amorphous In-Ga-Zn oxide (In:Ga:Zn = 2:1:1), In atom (bonded to 6 O; 2.84 Å from the defect) at interstitial H (charge +1; as a hydroxyl; nearest metals In at 2.6 Å, Ga at 2.6 Å, In at 2.7 Å, Ga at 2.8 Å and In at 2.8 Å); HSE06 on r2SCAN geometries (remark: such values missed their lab check, which had only other elements; a learned potential made the glass); quadrupole coupling C_Q of ¹¹⁵In: 164 MHz
amorphous Ta2O5 with 4.7 OH per 100 Å² of surface, reaction O-H* + MoCl5 → O-MoCl4* + HCl at a full inhibitor layer of ethanol (bound by EtOH + OH* → C2H5O* + H2O; 4.7 per nm²), less one molecule per cell,, 1.27 nm² cell, gas at 10 Pa; transition-state theory on rev-vdW-DF2//r2SCAN+rVV10 (remark: not checked against measurements; a surface atom is drawn up, over an unknown barrier; from a constrained structure, not a true saddle; one patch of a glass that a learned potential made; the slab has a lower form; the top may be a constrained point on the way into the layer; with estimated vibrations); log10 of the net rate per site in s⁻¹, ignoring competing reactions (250 °C): -1.1; log10 of the net rate per site in s⁻¹, ignoring competing reactions (400 °C): -0.9; log10 of the net rate per site in s⁻¹, ignoring competing reactions (550 °C): -0.7
silicon (100) surface in the 2×1 reconstruction with one chlorine atom bonded to each dimer atom, C atom (in CH3; bonded to 3 H, and to Si of the surface) of reacted AlMe2(OiPr) (split into C4H10AlClO (with Cl from the slab, with no bond to the surface) and CH3 (on Si)), coverage 0.85 per nm²; HSE06 ΔSCF on r2SCAN+rVV10 geometries (remark: its lab check passed, but had no case like this; other products may be lower); core-level C 1s binding energy (from the vacuum level of the adsorbate-free surface, calibrated to one measured line): 289.39 eV
single Zn atom on free-standing monolayer 1H-TaS2 with one S of the top layer substituted by O, at the transition state for passing through; rev-vdW-DF2; shortest Zn-Ta distance: 2.58 Å; deformation energy of the sheet: 3.76 eV
dissociative attachment of a free electron to TaF3Cl2 (gas phase, products TaF3Cl⁻ and Cl); CCSD(T)//ωB97X-D3(BJ) (remark: not checked against measurements); thermochemical threshold energy at 0 K: 2.06 eV
gas-phase dissociative ionization e⁻ + Hf(NMe2)2(OMe) → Hf(NMe2)(OMe)⁺ + NMe2 + 2 e⁻; PBE0-D3(BJ)//ωB97X-D3(BJ) (remark: not checked against measurements); thermochemical threshold energy at 0 K: 9.49 eV
TiI4 + SiF2 → Ti(SiF2I)I3 (insertion, gas phase); ωB97X-D3(BJ); Ti-I distance (reacting bond in the first reactant): 2.49 Å; Ti-I Mayer bond order (reacting bond in the first reactant): 1.33; Hirshfeld charge on the Ti in the first reactant: 0.17 e
single Zr adatom on the Mo(110) surface; r2SCAN+rVV10 (remark: this method missed its lab check on metal adatoms); adsorption energy from the free atom (negative if bound): -5.954 eV
a free-standing (010) film of 8 cation layers cut from polar orthorhombic (Pca21) ZrO2, polar axis c, in-plane lattice relaxed, with areas as cut, bare; HSE06 on r2SCAN+rVV10 geometries (remark: this method missed its lab check; the k-mesh can miss a band edge); ionisation energy (from the bulk band edge, mean of both faces): 8.43 eV
Sn-doped tetragonal HfO2 (P42/nmc) with 18.8% of the cation sites substituted, stress-free, one quasi-random Hf26Sn6O64 cell; DFT (LDA) (remark: not checked against measurements; the tetragonal cell is distorted, and is tetragonal only on average); shortest edge of the pseudocubic cell: 5.016 Å; middle edge of the pseudocubic cell: 5.029 Å; longest edge of the pseudocubic cell: 5.166 Å
full-Heusler SnHfNi2 (#225), r2SCAN structure; r2SCAN + SOC; mean Fermi velocity: 4.75 ×10⁵ m/s
clean TiN(100) surface, B atom (bonded to 3 Cl, and to N of the surface) of intact adsorbed BCl3, coverage 0.86 per nm²; r2SCAN on r2SCAN+rVV10 geometries; Bader charge of B (ground state): 2.04 e; Bader charge of B (with the core hole, counting its charge): 0.69 e; adsorbate's gain of Bader electrons with the core hole (which overstates the charge transfer): 1.21
gaseous W(CO)(NH3)⁻, quartet, anion of: ammine(carbonyl)tungsten; PBE0-D3(BJ)//ωB97X-D3(BJ); electronic energy of the sextet relative to the quartet: 0.43 eV
aqueous half-reaction [WO(OH)(H2O)4]²⁺ + H⁺ + e⁻ ⇌ [W(OH)2(H2O)4]²⁺; ωB97M-V/SMD//B3LYP-D4 with 12 explicit outer waters (remark: the method's mean absolute error on like measurements is 0.19 V); standard reduction potential vs SHE: -0.53 V
amorphous indium gallium zinc oxide with an atomic ratio of In:Ga:Zn = 1:1:2, O atom (bonded to 1 Ga and 2 Zn at 1.75 to 1.94 Å), defect-free, quenched sample 6; HSE06 on r2SCAN geometries (remark: such values missed their lab check; a learned potential made the glass); quadrupole coupling C_Q of ¹⁷O: 6.27 MHz
cubic GaP, cadmium substitutional on gallium neighboring the hydrogen interstitial, charge 0, C3v symmetry; PBEsol at r2SCAN's lattice; bond length H-P (at the defect, 64-site cell, one k-point): 1.420 Å
reaction RuCl(NH2)(g) → Ru(NH2)(g) + Cl(g); PBE0-D3(BJ)//ωB97X-D3(BJ) (remark: not checked against measurements); bond dissociation energy at 0 K: 4.13 eV
HF-facilitated hydrolytic rupture of the boron–fluorine bond of [B(OH)F2-F]⁻ under aqueous conditions, 3 further explicit waters, etchant at 1 mol/L, dissociative path; ωB97M-V/SMD//B3LYP-D4 (remark: this method missed its lab check; no saddle was found, so a constrained structure stands in for it); Gibbs energy of the second transition state relative to the separated reactants (B-O forms, 25 °C): 84.1 kJ/mol
amorphous indium-gallium oxide (1:2 In:Ga), Ga atom (bonded to 4 O at 1.82 to 1.85 Å), defect-free, quenched sample 1; DFT-r2SCAN (remark: such values missed their lab check; a learned potential made the glass); quadrupole coupling C_Q of ⁷¹Ga: 20.0 MHz; field-gradient asymmetry η: 0.42
glassy Ga2O3, Ga atom (bonded to 4 O; 3.28 Å from the defect) at an O vacancy holding one H (charge -1; as H on metal; the missing O was bonded to 3 Ga; nearest metals Ga at 1.1 Å, Ga at 1.6 Å, Ga at 2.5 Å, Ga at 3.1 Å and Ga at 3.4 Å); LAK on r2SCAN geometries (remark: such values missed their lab check; a learned potential made the glass; metals trap two of the electrons, and in HSE06 such forms are almost never as stable as charge +1); quadrupole coupling C_Q of ⁷¹Ga: 23.1 MHz
Cu atom inserted into amorphous AlN, charge +1, Fermi level at mid-gap, mean over cells' lowest sites; DD-PBE0 on r2SCAN geometries (remark: not checked against measurements; a learned potential made the glass); solution energy (against a free Cu atom): -2.41 eV
interstitial O2 molecule in amorphous In-Ga-Zn oxide (In:Ga:Zn = 3:1:2), at a site beside a void where it rests at charge 0 as a triplet O2 molecule, with O bonded to no metal, and O bonded to no metal; DFT-HSE06 (remark: a learned potential made the glass; not checked against measurements, and a related check on crystals missed; one site in one model; includes a lasting rearrangement of the glass); effective correlation energy U: 0.96 eV
the coincidence interface of Ir(111) with Ti-terminated TiN(111), matched at 16:13 surface cells, rotated by 13.9°, TiN strained by 0.8% and 0.8%; RPBE (remark: not checked against measurements; an idealized interface); work of cleaving inside the Ir, leaving its interfacial layer attached: 2.91 J/m²
ZnO (#186), basal 90° Shockley partial, Burgers vector 1/3⟨1-100⟩, line along ⟨11-20⟩, glide plane (0001), core structure: glide set, unreconstructed, dipole array with cores 15 Å apart; DFT-r2SCAN (remark: not checked against measurements; the cell has little or no gap, so it may not be converged); shortest Zn-O bond (at the O core): 1.85 Å; longest Zn-O bond (at the O core): 2.18 Å